Computed values

formula, system, functional, remark, result
the reaction CH3CH(CH3)OH* → CH3CH(CH3)O* + H* on Rh(111) precovered with 1.9 (Cp) per nm², 1.57 nm² cell, harmonic transition-state theory on RPBE//rev-vdW-DF2, "any barrier to entering the layer is left out; may be too fast, as any rise to the separated fragments isn't counted", "log10 of the probability of reaction per impinging gas molecule at 300 °C, provided the layer does not block it -12.7"
HCOOH* dissociation to COOH* + H* on (CH3)3CN/Mo(110) with 2.9 (CH3)3CN species/nm², 1.75 nm² of surface per periodic cell, harmonic transition-state theory on r2SCAN+rVV10//rev-vdW-DF2, the same calculation in rev-vdW-DF2 missed its lab check on clean surfaces' barriers; any barrier to entering the layer is left out, "log10 of the probability of reaction per impinging gas molecule at 300 °C, provided the layer does not block it 0.0"
the reaction Ir(CH2CHCHCH2)(Cp)* → Ir(CH2CHCHCH2)* + (Cp)* on Ir(111) precovered with 5.6 CO per nm², 1.61 nm² cell, harmonic transition-state theory on rev-vdW-DF2, "this method missed its lab check on clean surfaces' barriers; any barrier to entering the layer is left out; the saddle is mainly another motion than the bond's breaking; may be too fast, as any rise to the separated fragments isn't counted", "log10 of the probability of reaction per impinging gas molecule at 300 °C, provided the layer does not block it -5.1"
"SiHCl3* → SiCl3* + H* on Mo3Si(110), Si-terminated, 3.0 CO nm⁻² precoverage", 1.35 nm² of surface per periodic cell, harmonic transition-state theory on r2SCAN+rVV10//rev-vdW-DF2, "the same calculation in rev-vdW-DF2 missed its lab check on clean surfaces' barriers; any barrier to entering the layer is left out; may be too fast, as any rise to the separated fragments isn't counted", "log10 of the probability of reaction per impinging gas molecule at 300 °C, provided the layer does not block it -0.2"
reaction Ru(C6H6)(tmm)* → Ru(C6H6)* + tmm* on Ru(0001) precovered with 10.1 H per nm², "1.59 nm² cell, tmm: trimethylenemethane", harmonic transition-state theory on r2SCAN+rVV10//rev-vdW-DF2, "the same calculation in rev-vdW-DF2 missed its lab check on clean surfaces' barriers; the barrier may be too high, as the path starts above the reactants' lowest state; the search may have missed a lower arrangement of the layer; the path may rise further; any barrier to entering the layer is left out; only an estimate, as no saddle converged; may be too fast, as any rise to the separated fragments isn't counted", "log10 of the probability of reaction per impinging gas molecule at 300 °C, provided the layer does not block it 0.0"
reaction AlH(CH3)2* → Al(CH3)2* + H* on Al-terminated θ-CuAl2(001) precovered with 2.2 hfac per nm², "1.83 nm² cell, hfac: hexafluoroacetylacetonate", harmonic transition-state theory on rev-vdW-DF2, this method missed its lab check on clean surfaces' barriers; the layer has a lower arrangement that the search missed; counts from the reactant's rearranged layer; the search may have missed a lower arrangement of the layer, "log10 of the probability of reaction per impinging gas molecule at 300 °C, provided the layer does not block it 0.0"
reaction NiCp(NO)* → Ni(NO)* + (Cp)* on Ni/Si-terminated NiSi(111) precovered with 2.6 N(CH3)2 per nm², 1.16 nm² of surface per periodic cell, harmonic transition-state theory on RPBE//rev-vdW-DF2, "the layer rearranges into a higher form than its reference, and a lower one may exist; the path may rise further; only an estimate, as no saddle converged; may be too fast, as any rise to the separated fragments isn't counted", "log10 of the probability of reaction per impinging gas molecule at 300 °C, provided the layer does not block it -21.5"
Cl loss from adsorbed Al(CH3)2Cl to give Al(CH3)2* and Cl* on the Al/Sc termination of Al3Sc(111) after preadsorption of 7.7 Br atoms nm⁻², 1.16 nm² of surface per periodic cell, harmonic transition-state theory on optB88-vdW//rev-vdW-DF2, "the same calculation in rev-vdW-DF2 missed its lab check on clean surfaces' barriers; the saddle has no imaginary mode on a rigid slab; any barrier to entering the layer is left out; the saddle is mainly another motion than the bond's breaking; may be too fast, as any rise to the separated fragments isn't counted", "log10 of the probability of reaction per impinging gas molecule at 300 °C, provided the layer does not block it -10.1"
reaction Co(tmeda)Cl2* → Co(tmeda)Cl* + Cl* on Si-terminated CoSi2(111) precovered with 8.1 H per nm², "1.49 nm² cell, tmeda: tetramethylethylenediamine", harmonic transition-state theory on optB88-vdW//rev-vdW-DF2, "the same calculation in rev-vdW-DF2 missed its lab check on clean surfaces' barriers; the layer has a lower arrangement that the search missed; the barrier may be far too high, as the path may not begin at the reactant's lowest pose; the barrier may be far too high, as the top wasn't joined to the reactant; no saddle, as the path falls straight to the products; may be too fast, as any rise to the separated fragments isn't counted", "log10 of the probability of reaction per impinging gas molecule at 300 °C, provided the layer does not block it 0.0"
decomposition of adsorbed RuF5 to adsorbed RuF4 and adsorbed F on aluminum-terminated RuAl(100) with 14.9 preadsorbed aluminum atoms per square nanometer, 1.07 nm² of surface per periodic cell, harmonic transition-state theory on optB88-vdW//rev-vdW-DF2, "the same calculation in rev-vdW-DF2 missed its lab check on clean surfaces' barriers; the surface itself rearranges; the layer is metastable; may be too fast, as any rise to the separated fragments isn't counted; further bonds break past the saddle", log10 of the reaction probability per gas-surface collision at 300 °C 0.0
reaction AlH2(iPr-amd)* → AlH(iPr-amd)* + H* on Cu(111), "iPr-amd: N,N'-diisopropylacetamidinate", harmonic transition-state theory on RPBE//rev-vdW-DF2, -, log10 of the reaction probability per gas-surface collision at 300 °C -1.2
the reaction MoBr4* → MoBr3* + Br* on Si-terminated tetragonal MoSi2(112) precovered with 4.0 N(CH3)2 per nm², 1.24 nm² cell, harmonic transition-state theory on RPBE//rev-vdW-DF2, "the surface itself rearranges; the layer rearranges into a higher form than its reference, and a lower one may exist; the path may rise further; only an estimate, as no saddle converged; may be too fast, as any rise to the separated fragments isn't counted", "log10 of the probability of reaction per impinging gas molecule at 300 °C, provided the layer does not block it -43.9"